SnZn3Ru4 (#139); DFT (LDA); elastic constant C33: 284.6 GPa; elastic constant C44: 126.9 GPa; Poisson's ratio (Voigt–Reuss–Hill average): 0.339; polycrystalline longitudinal elastic wave velocity v_l: 5.519 km s⁻¹; polycrystalline transverse sound velocity: 2.726 km s⁻¹; Debye temperature derived from elastic moduli: 381.4 K
Cu8Li (#139); DFT (PBEsol); elastic constant C33: 178.4 GPa; elastic constant C44: 79.93 GPa; Poisson's ratio (Voigt–Reuss–Hill average): 0.331; polycrystalline longitudinal elastic wave velocity v_l: 5.009 km s⁻¹; polycrystalline transverse sound velocity: 2.517 km s⁻¹; Debye temperature derived from elastic moduli: 374.1 K
SrCa2N2 (P-3m1); vdW-DF3-opt2; elastic constant C33: 75.66 GPa; elastic constant C44: 49.97 GPa; Poisson's ratio (Voigt–Reuss–Hill average): 0.303; polycrystalline longitudinal elastic wave velocity v_l: 5.569 km s⁻¹; polycrystalline transverse sound velocity: 2.958 km s⁻¹; Debye temperature derived from elastic moduli: 373.6 K
Cr2InScO8 (#164); DFT (r2SCAN); elastic constant C33: 36.36 GPa; elastic constant C44: 18.77 GPa; Poisson's ratio (Voigt–Reuss–Hill average): 0.270; polycrystalline longitudinal elastic wave velocity v_l: 4.392 km s⁻¹; polycrystalline transverse sound velocity: 2.467 km s⁻¹; Debye temperature derived from elastic moduli: 324.7 K
CuZr2Hf (#123); DFT (LDA); elastic constant C33: 168.0 GPa; elastic constant C44: 74.19 GPa; Poisson's ratio (Voigt–Reuss–Hill average): 0.330; polycrystalline longitudinal elastic wave velocity v_l: 4.559 km s⁻¹; polycrystalline transverse sound velocity: 2.298 km s⁻¹; Debye temperature derived from elastic moduli: 289.7 K
ordered AlP0.8As0.2 (#166); DFT (r2SCAN); elastic constant C33: 178.2 GPa; elastic constant C44: 63.46 GPa; Poisson's ratio (Voigt–Reuss–Hill average): 0.255; polycrystalline longitudinal elastic wave velocity v_l: 7.449 km s⁻¹; polycrystalline transverse sound velocity: 4.273 km s⁻¹; Debye temperature derived from elastic moduli: 555.1 K
KHCl2 (#166), at the lattice parameters of KHBr2; DFT (PBEsol); elastic constant C33: 14.43 GPa; elastic constant C44: 2.31 GPa; Poisson's ratio (Voigt–Reuss–Hill average): 0.209; polycrystalline longitudinal elastic wave velocity v_l: 2.446 km s⁻¹; polycrystalline transverse sound velocity: 1.483 km s⁻¹; Debye temperature derived from elastic moduli: 148.0 K
Ca7Sb3O2 (#139); DFT (PBEsol); elastic constant C33: 55.24 GPa; elastic constant C44: 31.90 GPa; Poisson's ratio (Voigt–Reuss–Hill average): 0.265; polycrystalline longitudinal elastic wave velocity v_l: 4.763 km s⁻¹; polycrystalline transverse sound velocity: 2.692 km s⁻¹; Debye temperature derived from elastic moduli: 311.0 K